crystal & symmetry & system & functional & remark & result & observed \\
\hline
PbMoO$_4$ & I4$_1$md, No. 109 & - & HSE06 hybrid DFT & doubtful: it includes the strain energy of another functional's geometry & formation energy -1.49 eV/atom & PbMoO4 (wulfenite, I41/a): formation enthalpy = -1051.9 kJ/mol (298.15 K) \\
CoIrF₆ & R-3 & - & HISS & - & largest spin moment on one atom 2.731 μB & - \\
Hf$_3$Si$_2$ & P4/mbm, No. 127 & Si-site Pd, 1/12 substitution & GGA-PBEsol & - & substitution energy 1.33 eV & - \\
Nb$_2$Ta$_2$Hf & - & (0001)-oriented film, with a thickness of about 10 Å, orientation given in the ordered crystal's own axes & GGA-PBEsol & - & work function 4.09 eV & - \\
CuPdLa$_2$O$_6$ & - & (11-20)-oriented film, approx. thickness 8 Å, S instead of the outermost O & GGA-PBEsol & - & work function 6.49 eV & - \\
beta-BiI & - & I-site Cl (site 2 of 2), 1/12 substitution & r²SCAN+D3(BJ) & - & lattice constant a 14.91 Å; lattice constant b 4.352 Å; lattice constant c 10.62 Å; mean distance from the doped site to its 2 nearest neighbours 2.807 Å; change in volume per atom -1.318 % & - \\
Ga$_3$InTe$_2$Se$_2$ & Cm, No. 8 & 2D slab, number of layers: 1 & rev-vdW-DF2 & doubtful & ionization energy 5.44 eV & - \\
TiRbSe$_2$ & C2/c, No. 15 & - & HSE03 & - & largest spin moment on one atom 0.878 μB & - \\
MoV$_3$ & Fm-3m, No. 225 & neutral Mo vacancy defect, 32-atom supercell, V-rich conditions & PET-OMAD-S (machine-learned potential) & - & formation energy 3.04 eV & - \\
Sc4As2SbSe & P2/m & - & r2SCAN meta-GGA & - & density of states within about 0.4 eV of the Fermi level 0.316 states/eV per atom & - \\
SiO$_2$ & P1, No. 1 & O-site Se (site 8 of 8), 1/40 substitution & GW (G0W0@r²SCAN) & - & calculated widest gap near the Fermi level 7.643 eV; calculated gap between filled and empty levels 7.643 eV & undoped SiO2 (quartz, P3121): band gap = 9.0 eV (approximate) \\
gamma-GaSe & R3m, No. 160 & Ga-site Ta (site 2 of 2), 1/14 substitution & r²SCAN+D3(BJ) & - & net spin moment of the cell 2 μB; largest spin moment on one atom 1.090 μB & - \\
TaHfVC$_3$ & I4mm, No. 107 & - & SevenNet-l3i5 (machine-learned potential) & - & shear modulus (Hill average) 168.9 GPa; Young's modulus (Hill average) 424.3 GPa; elastic constant C11 514.5 GPa; elastic constant C12 236.3 GPa; elastic constant C13 112.6 GPa; elastic constant C33 653.6 GPa & - \\
Rh4NiSi2 & R-3m & (10-11) surface, 10.3 Å film & r2SCAN meta-GGA & - & mean distance to the nearest neighbour 2.395 Å; distance between the film's outermost nuclei 9.357 Å; shortest distance between two atoms 2.348 Å & - \\
RhAsSe & P213 & - & r2SCAN meta-GGA & - & shear modulus (Hill average) 92.30 GPa; Young's modulus (Hill average) 227.8 GPa; elastic constant C11 304.9 GPa; elastic constant C12 61.87 GPa; elastic constant C44 76.70 GPa; Poisson's ratio (Hill average) 0.234 & - \\
AlGa$_2$PSb$_2$ & P1, No. 1 & - & HSE06 hybrid DFT & - & calculated widest gap near the Fermi level 0.917 eV; calculated gap between filled and empty levels 0.917 eV & - \\